DFT results

* trigonal BaSi2 (space group P-3m1): WC density of states N(E) averaged over approximately EF ± 0.2 eV 0.349 states/eV per atom, average vF 5.763 10⁵ m/s
* BaPdMnGa (space group R3m): r2SCAN+SOC density of states N(E) averaged over approximately EF ± 0.2 eV 0.358 states/eV per atom, largest local spin magnetic moment μ_spin 3.984 μ_B, max. abs. orbital moment on a single atom 0.010 μ_B
* orthorhombic PdMg2Ba (space group Cmcm): DFT (LDA) (remark: doubtful: the k-mesh, or the interpolation on it, may be too coarse) density of states N(E) averaged over approximately EF ± 0.2 eV 0.595 states/eV per atom
* monoclinic YC2 (space group C2/c): AM05+U density of states N(E) averaged over approximately EF ± 0.2 eV 0.251 states/eV per atom
* rhombohedral PtC (space group R-3m): r2SCAN+rVV10 density of states N(E) averaged over approximately EF ± 0.2 eV 0.388 states/eV per atom, average vF 7.315 10⁵ m/s
* trigonal ZrSeTe (space group P3m1), +2.4% biaxial strain in the (0001) plane: LAK density of states N(E) averaged over approximately EF ± 0.2 eV 0.185 states/eV per atom
* rhombohedral PtSnNbSe6 (space group R3), on the lattice of NbSnPtS6: DFT-HSE06 density of states N(E) averaged over approximately EF ± 0.2 eV 0.369 states/eV per atom
* tetragonal SnNbTiHf (space group P4mm), +1.6% biaxial strain in the (001) plane: DFT-r2SCAN density of states N(E) averaged over approximately EF ± 0.2 eV 0.655 states/eV per atom, average vF 3.780 10⁵ m/s, strain energy 6.144 meV atom⁻¹, avg. in-plane stress (+ = tension) 3.106 GPa
* monoclinic Al2Co4Si3Ge (space group Cm): optPBE-vdW density of states N(E) averaged over approximately EF ± 0.2 eV 0.326 states/eV per atom
* orthorhombic SnTa2Se4 (space group Imm2), +2.4% biaxial strain in the (100) plane: DFT-PBEsol density of states N(E) averaged over approximately EF ± 0.2 eV 0.385 states/eV per atom, strain energy 8.763 meV atom⁻¹, avg. in-plane stress (+ = tension) 2.470 GPa
* Ta2MoS5Se (space group Cm), +1.5% shear strain between [100] and [010]: HSE06+D3(BJ) density of states N(E) averaged over approximately EF ± 0.2 eV 0.440 states/eV per atom, strain energy 1.013 meV atom⁻¹, τ_shear 1.239 GPa
* PuSe2 (space group P4/nmm), +0.5% biaxial strain in the (001) plane: DFT-HSE06 density of states N(E) averaged over approximately EF ± 0.2 eV 0.160 states/eV per atom, degree of spin polarisation around EF 20.88 %, largest local spin magnetic moment μ_spin 4.781 μ_B